Computed values

a-InGaZnO4 cooled at a rate of 3 × 10¹² K/s, O atom (bonded to 2 In and 1 Zn; 3.74 Å from the defect) at an O vacancy holding two H (charge 0; as two H on metals; the missing O was bonded to 2 In and 1 Ga; nearest metals Ga at 1.9 Å, In at 2.0 Å, In at 2.5 Å, Zn at 3.1 Å and Ga at 3.4 Å) by LAK on r2SCAN geometries (remark: such values missed their lab check; a learned potential made the glass) → ¹⁷O quadrupolar coupling constant C_Q 4.32 MHz